Calculated properties

[r²SCAN+rVV10] M-phase (P21/c) HfO2 (100) film with 6 layers of metal ions and vacuum on both sides, 2 HCl(ads) per side per cell, cell area 27 Å² (remark: not checked against measurements): cation interlayer distance d_1,2, counted from the surface and averaged over the two sides of the slab = 2.226 angstrom, cation interlayer distance d_2,3, counted from the surface and averaged over the two sides of the slab = 2.779 angstrom, cation interlayer distance d_3,4, counted from the surface and averaged over the two sides of the slab = 2.238 angstrom
[r²SCAN+rVV10] a free-standing (110) film of 7 cation layers cut from tetragonal (P42/nmc) ZrO2, indexed on a 3.6 × 3.6 × 5.2 Å cell, bare (remark: not checked against measurements; it may have no barrier to the lower form; only metastable): cation interlayer distance d_1,2, counted from the surface and averaged over the two sides of the slab = 2.609 angstrom, cation interlayer distance d_2,3, counted from the surface and averaged over the two sides of the slab = 2.573 angstrom, cation interlayer distance d_3,4, counted from the surface and averaged over the two sides of the slab = 2.558 angstrom